Computed values

orthorhombic Mo2WNb3 (Cmmm), (100)-oriented surface, 9.0 Å thick layer; r²SCAN; mean nearest-neighbor separation 2.699 Å; slab thickness between the outermost nuclei 6.868 Å; minimum distance between any two atoms 2.677 Å
tetragonal Pd2La2Ca (P4/mbm), (100)-oriented surface, 11.9 Å thick layer; r²SCAN; mean nearest-neighbor separation 2.911 Å; slab thickness between the outermost nuclei 10.46 Å; minimum distance between any two atoms 2.808 Å
CuAgScY, (110)-oriented film, about 10 Å thick, with lanthanum in place of the outermost yttrium; GGA-PBEsol; mean nearest-neighbor separation 2.756 Å; thickness excluding van der Waals radii 8.353 Å; substituent–host nearest-neighbor distance in the film 2.902 Å
tetragonal Cu2ScY (P4/mmm), (110)-oriented surface, 9.4 Å thick layer; r²SCAN; mean nearest-neighbor separation 2.687 Å; slab thickness between the outermost nuclei 7.422 Å; minimum distance between any two atoms 2.594 Å
hexagonal OsScGe (P-62m), (10-10)-oriented surface, 12.0 Å thick layer; r²SCAN; mean nearest-neighbor separation 2.580 Å; slab thickness between the outermost nuclei 10.64 Å; minimum distance between any two atoms 2.447 Å
AlGaZn2Zr2, (11-20)-oriented film, about 8 Å thick, with indium in place of the outermost aluminum; GGA-PBEsol; mean nearest-neighbor separation 2.634 Å; thickness excluding van der Waals radii 7.192 Å; substituent–host nearest-neighbor distance in the film 2.670 Å
Ag6Au2Sb, (010)-oriented film, slab thickness of about 13 Å, indexed in the ordered cell, Ag atoms nearest the surface replaced with Hg; GGA-PBEsol; mean nearest-neighbor separation 2.868 Å; thickness excluding van der Waals radii 12.59 Å; substituent–host nearest-neighbor distance in the film 2.950 Å
monoclinic Ca2N2S (C2/c), (010)-oriented surface, 3.9 Å thick layer; r²SCAN; mean nearest-neighbor separation 1.960 Å; slab thickness between the outermost nuclei 2.312 Å; minimum distance between any two atoms 1.238 Å
CuPt3, (110)-oriented film, roughly 10 Å in thickness, a {100} face of the cubic parent, outermost platinum substituted with nickel; GGA-PBEsol; mean nearest-neighbor separation 2.525 Å; thickness excluding van der Waals radii 7.298 Å; substituent–host nearest-neighbor distance in the film 2.475 Å
rhombohedral Pb2CGe (R3m), (11-20)-oriented surface, 8.1 Å thick layer; GGA-PBEsol; mean nearest-neighbor separation 2.265 Å; slab thickness between the outermost nuclei 6.508 Å; minimum distance between any two atoms 1.877 Å
monoclinic Ti2Zr2N3 (C2/m), (001)-oriented surface, 10.2 Å thick layer; r²SCAN; mean nearest-neighbor separation 2.083 Å; slab thickness between the outermost nuclei 8.477 Å; minimum distance between any two atoms 1.947 Å
Cs4RbCuSb2 (R-3m), (11-20) surface, 12.7 Å film; r²SCAN; mean nearest-neighbor separation 3.232 Å; slab thickness between the outermost nuclei 10.99 Å; minimum distance between any two atoms 2.495 Å
Pd2AuAg2In2 (C2/m), (110) surface, 11.3 Å film; r²SCAN; mean nearest-neighbor separation 2.747 Å; slab thickness between the outermost nuclei 10.37 Å; minimum distance between any two atoms 2.685 Å
triclinic RuW2Se4 (P-1), (001)-oriented surface, 13.4 Å thick layer; HSE; mean nearest-neighbor separation 2.485 Å; slab thickness between the outermost nuclei 12.02 Å; minimum distance between any two atoms 2.445 Å
trigonal Nb6CN2 (P-31m), (10-10)-oriented surface, 4.6 Å thick layer; r²SCAN; mean nearest-neighbor separation 2.059 Å; slab thickness between the outermost nuclei 2.955 Å; minimum distance between any two atoms 2.013 Å
BaMo3Se3 (P63/m), (10-10) surface, 7.7 Å film; r²SCAN; mean nearest-neighbor separation 2.722 Å; slab thickness between the outermost nuclei 5.683 Å; minimum distance between any two atoms 2.632 Å